Computed values

formula	symmetry	system	theory	formation energy with Fermi level at valence band top (charge +1) [eV]	formation energy with Fermi level at valence band top (charge 0) [eV]
Cd4SeS3	R3m	Nd on Cd's site, site 3a at 0 0 0.5, in the growth that favours it most	r2SCAN+rVV10 with HSE06 band edges	-0.21	1.48